Compound & Symmetry & System & Theory & Result \\
\hline
Y3BiO4Se2 & Amm2 & -0.5% biaxial strain in the (010) plane & PBE0@PBE & calculated min. direct gap 3.772 eV \\
Ni2AlAs & Pmn21 & - & PBE & density 6.717 g/cc; average distance from each atom to its closest neighbor 2.371 Å; lattice parameter a 3.532 Å; lattice constant b 5.381 Å; lattice parameter c 5.704 Å; avg. NN distance at the Al site (8 neighbors) 2.552 Å \\